Calculated properties

crystal	space group	theory	result
Ta$_2$VS$_6$	No. 8	HSE06	calculated least direct gap 1.08 eV; calculated band gap with spin-orbit coupling 0.99 eV
La$_2$AuZn	No. 225	r2SCAN	wavelength (dip in reflectance) 690 nm; reflectance (dip in reflectance) 56 %
C$_{18}$H$_{14}$Te	No. 15	r2SCAN+rVV10	electron mass (along b) 2.2 m_e; electron mass (at 20° from [101]) 3.3 m_e
Na$_2$Ni$_2$MnO$_6$	No. 12	r2SCAN+U shifted to the HSE06 gap	refractive index at long wavelengths 2.21; electronic permittivity 4.89; refractive index at 589 nm 2.36; birefringence at long wavelengths 0.480; birefringence at 589 nm 0.604; onset of direct absorption at 1 per μm 2.53 eV